{"formula": "SiO₂ on (001) silicon (model 2)", "case": "added Cl atom (unbonded; 0.7 Å into the amorphous SiO2 from the interface) at a regular Si-Si bond with added Cl (charge -1; 1.1 Å into the Si from the interface) in a stack", "xc": "hybrid DFT (HSE06)", "remark": "one small model of the interface; the passivant doesn't stay bonded at the defect", "IAO-derived net atomic charge q(Cl) in the ground state [e]": -0.54}